Computed values

Task: estimate the r²SCAN + SOC + Boltzmann transport with a constant relaxation time result for scandium rhodium germanide (ScRhGe) (space group No. 62) (r2SCAN cell and atomic positions, with c > a > b) (remark: the same calculation in r2SCAN missed its lab check on Hall coefficients for a constant mean free path; the mean Hall coefficient's sign depends on the scattering that is assumed).
Answer: ordinary weak-field Hall coefficient at 295 K (negative if electron-like) (field along a) 4.56 ×10⁻¹⁰ m³/C, ordinary weak-field Hall coefficient at 295 K (negative if electron-like) (field along b) 2.96 ×10⁻¹⁰ m³/C, ordinary weak-field Hall coefficient at 295 K (negative if electron-like) (field along c) -3.58 ×10⁻¹⁰ m³/C and ordinary weak-field Hall coefficient at 295 K (negative if electron-like) (averaged over directions) 1.31 ×10⁻¹⁰ m³/C

Q: What does r²SCAN + Boltzmann transport with a constant relaxation time give for the Sc-Ni-Sn compound ScNiSn (space group No. 189) (r²SCAN geometry) (remark: this method missed its lab check on Hall coefficients for a constant mean free path; so anisotropic that a polycrystal's value can lie far from the mean)?
A: The ordinary weak-field Hall coefficient at 295 K (negative if electron-like) (field along a) is 2.79 ×10⁻¹⁰ m³/C, the ordinary weak-field Hall coefficient at 295 K (negative if electron-like) (field along c) is 14.7 ×10⁻¹⁰ m³/C and the ordinary weak-field Hall coefficient at 295 K (negative if electron-like) (averaged over directions) is 6.75 ×10⁻¹⁰ m³/C.